Simulation summary

L12 LaPd3 (Pm-3m, no. 221)
functional: vdW-DF-cx
enthalpy of formation: -0.81 eV per atom

double perovskite Cs2TlAgBr6
functional: r²SCAN, corrected for spin-orbit coupling
enthalpy of formation: -1.21 eV per atom

orthorhombic cesium tin iodide (CsSnI3) (Pnma, no. 62)
functional: HSE06+D3
remark: it relaxed far from the starting structure
enthalpy of formation: -1.04 eV per atom

perovskite KNiF3 (Pm-3m)
functional: HSE06+D3
enthalpy of formation: -2.73 eV per atom

Cr3B4 (Immm)
functional: r²SCAN0
enthalpy of formation: -0.15 eV per atom
lab value: formation enthalpy -281.2 kJ/mol, or -0.4163 eV/atom (orthorhombic, 298 K)

Heusler Rh2MnSn (Fm-3m)
functional: rev-vdW-DF2
enthalpy of formation: -0.40 eV per atom

monoclinic manganese tetraboride (MnB4) (P21/c, no. 14)
functional: PBEsol
enthalpy of formation: -0.33 eV per atom

antifluorite sodium selenide
functional: PBE0
enthalpy of formation: -1.19 eV per atom
lab value: formation enthalpy -332.2 kJ/mol (powder, 298.15 K, aqueous solution calorimetry)